First-principles data

We ran r2SCAN+rVV10 on a 6-atom Ni cluster on Ru(0001), with a quarter layer of O in hcp hollows (2×2) (lowest heaped or upright form) (remark: the program warned about an electronic state; the slab's magnetism may be an artefact) and found that its minimum Ni–Ni distance within the cluster is 2.22 Å, its distance to the nearest surface O atom is 1.91 Å, its Bader net charge on the supported cluster (positive = electron-deficient) is 0.94 e, its net spin magnetisation of the cluster by Hirshfeld partitioning is 4.7 Bohr magnetons and its cluster adhesion energy referenced to the unrelaxed gas-phase cluster in its supported shape (positive means bound) is 10.82 eV.